elpasolite Rb₂NaSmF₆ was studied in DFT-r2SCAN, where its density equals 4.25 g cm⁻³ and its formation energy ΔEcp relative to the most competing phases equals 38 meV atom⁻¹.
ordered Mg₀.₂₅Zn₀.₇₅Se (P-43m) was studied in DFT-r2SCAN, where its density equals 4.71 g cm⁻³, its formation energy ΔEcp relative to the most competing phases equals 14 meV atom⁻¹ and its atomization energy per atom equals 3.02 eV per atom.
Within r2SCAN+rVV10, Cu₂ZrBr₆ (C2/m) is found to have a density of 4.67 g cm⁻³ and an atomization energy per atom of 3.57 eV per atom.
Nb₂RuB₂ (P4/mnc) was studied in revTPSS, where its density equals 8.74 g cm⁻³ and its electronic density of states at the Fermi level N(EF) equals 0.58 per eV per atom.
In experiments on Na3PS4 (cubic, I-43m), the density is 2.2 g/cm³ (approximate value). Within DFT-r2SCAN, α-sodium thiophosphate is found to have a density of 2.22 g cm⁻³, a formation energy ΔEcp relative to the most competing phases of -46 meV atom⁻¹ and an atomization energy per atom of 3.36 eV per atom.
Within DFT-r2SCAN, Mg₃Al₂Ge₃O₁₂ garnet is found to have a density of 4.41 g cm⁻³, a formation energy ΔEcp relative to the most competing phases of 36 meV atom⁻¹ and an atomization energy per atom of 5.46 eV per atom.
Within DFT-r2SCAN, PtAl₇W₁₂O₄₈ (P1) is found to have a density of 5.28 g cm⁻³, a formation energy ΔEcp relative to the most competing phases of 40 meV atom⁻¹ and an atomization energy per atom of 6.33 eV per atom.
Rb2Al2Sb2O7 (P-3m1) was studied in r2SCAN+rVV10, where its density equals 4.19 g cm⁻³, its formation energy ΔEcp relative to the most competing phases equals -39 meV atom⁻¹ and its atomization energy per atom equals 5.03 eV per atom.
Within DFT-r2SCAN, Zr₄NiP (P4/mcc) is found to have a density of 6.78 g cm⁻³, a formation energy ΔEcp relative to the most competing phases of 84 meV atom⁻¹, an atomization energy per atom of 5.83 eV per atom and an electronic density of states at the Fermi level N(EF) of 0.84 per eV per atom.
HfGe (Immm) was studied in DFT-r2SCAN, where its density equals 9.94 g cm⁻³, its formation energy ΔEcp relative to the most competing phases equals 208 meV atom⁻¹, its atomization energy per atom equals 5.61 eV per atom and its electronic density of states at the Fermi level N(EF) equals 0.21 per eV per atom.
TlPO₃ (thallium metaphosphate) (P-42₁c) was studied in DFT-r2SCAN, where its density equals 5.83 g cm⁻³, its formation energy ΔEcp relative to the most competing phases equals -102 meV atom⁻¹ and its atomization energy per atom equals 4.78 eV per atom.
Within DFT-r2SCAN, B2 ScMg (Pm-3m) is found to have a density of 2.47 g cm⁻³, a formation energy ΔEcp relative to the most competing phases of -4 meV atom⁻¹, an atomization energy per atom of 2.91 eV per atom and an electronic density of states at the Fermi level N(EF) of 1.15 per eV per atom.
Ca2Sc2O5 (C2/m) was studied in DFT-r2SCAN, where its density equals 3.59 g cm⁻³, its formation energy ΔEcp relative to the most competing phases equals 75 meV atom⁻¹ and its atomization energy per atom equals 6.44 eV per atom.
Sc15In32SbO72 (P3) was studied in DFT-r2SCAN, where its density equals 6.23 g cm⁻³, its formation energy ΔEcp relative to the most competing phases equals 51 meV atom⁻¹ and its atomization energy per atom equals 5.29 eV per atom.
Zr₇Al₃C₉ (P6₃/mmc) (no spin) was studied in DFT-r2SCAN, where its density equals 5.75 g cm⁻³, its atomization energy per atom equals 7.09 eV per atom and its electronic density of states at the Fermi level N(EF) equals 0.153 per eV per atom.
Within r2SCAN+rVV10, Bi₃AuSe₂ (P-3m1) is found to have a density of 9.79 g cm⁻³, a formation energy ΔEcp relative to the most competing phases of 43 meV atom⁻¹, an atomization energy per atom of 3.01 eV per atom and an electronic density of states at the Fermi level N(EF) of 0.40 per eV per atom.
CeHf₂N₄ (Cmcm) was studied in DFT-r2SCAN, where its density equals 10.19 g cm⁻³, its formation energy ΔEcp relative to the most competing phases equals 5 meV atom⁻¹, its atomization energy per atom equals 6.95 eV per atom and its electronic density of states at the Fermi level N(EF) equals 0.01 per eV per atom.
ordered GeSe₀.₅S₀.₅ (P2₁/m) was studied in r2SCAN+rVV10, where its density equals 4.76 g cm⁻³, its formation energy ΔEcp relative to the most competing phases equals 30 meV atom⁻¹ and its atomization energy per atom equals 3.72 eV per atom.
Within r2SCAN+rVV10, AgTh₄Se₃ (I4/mmm) is found to have a density of 9.87 g cm⁻³, a formation energy ΔEcp relative to the most competing phases of 18 meV atom⁻¹, an atomization energy per atom of 5.91 eV per atom and an electronic density of states at the Fermi level N(EF) of 0.57 per eV per atom.
Cs₂SrTe₂ (Ibam) (no spin) was studied in DFT-r2SCAN, where its density equals 3.71 g cm⁻³ and its atomization energy per atom equals 3.02 eV per atom.
Cu2MgO4 (I41/amd) was studied in r2SCAN+U, where its density equals 4.57 g cm⁻³ and its formation energy ΔEcp relative to the most competing phases equals 102 meV atom⁻¹.
Pd₅PbSe₂ (I4/mmm) was studied in r2SCAN+rVV10, where its density equals 10.11 g cm⁻³, its formation energy ΔEcp relative to the most competing phases equals 41 meV atom⁻¹, its atomization energy per atom equals 4.16 eV per atom and its electronic density of states at the Fermi level N(EF) equals 0.39 per eV per atom.
Ca₃La₂Pb₃ (P6₃/mcm) was studied in DFT-r2SCAN, where its density equals 6.04 g cm⁻³, its formation energy ΔEcp relative to the most competing phases equals 26 meV atom⁻¹, its atomization energy per atom equals 3.57 eV per atom and its electronic density of states at the Fermi level N(EF) equals 0.15 per eV per atom.
Within DFT-r2SCAN, Gd₃Ni₆Al₂ (Im-3m) is found to have a density of 8.23 g cm⁻³, a formation energy ΔEcp relative to the most competing phases of -16 meV atom⁻¹, an atomization energy per atom of 4.77 eV per atom and an electronic density of states at the Fermi level N(EF) of 0.38 per eV per atom.